Calculated properties

According to r²SCAN on HSE06 geometries, La on Hf's site next to Lu on Hf's site in monoclinic HfO2 [P21/c] (charge -1, spin 1/2, about C1 symmetry, nucleus: Hf with 7 O at 2.01 to 2.32 Å, 2.07 Å from the atom with the most spin) (remark: this charge is never the stable one; the isotropic part lacks core polarization) has an A_iso(¹⁷⁷Hf) of -21.0 MHz and a dipolar ¹⁷⁷Hf hyperfine coupling constant T (A∥ = a_iso + 2T) of -0.95 MHz.